HCl-modified H:Si₀.₅Ge₀.₅(100)-(2×1) (0.8 added HCl/nm², originally one H per dimer atom), recoil ejection of SiCl from the surface, kick along the outward normal to the group SiCl as a whole, which has 1 Si-Si and 2 Si-Ge bonds to the surface and whose Si lies 1.93 Å below the highest atom, 1.22 nm² cell at 0 K, one trajectory after a recoil of 8.763 eV; r2SCAN molecular dynamics; backward pull on the SiCl unit 10.02 fs into the trajectory 3.30 eV/Å; backward pull on the SiCl unit 20.92 fs into the trajectory 4.31 eV/Å; backward pull on the SiCl unit 35.04 fs into the trajectory 2.69 eV/Å; backward pull on the SiCl unit 50.44 fs into the trajectory 1.79 eV/Å; backward pull on the SiCl unit 70.24 fs into the trajectory 1.43 eV/Å; backward pull on the SiCl unit 92.24 fs into the trajectory 0.92 eV/Å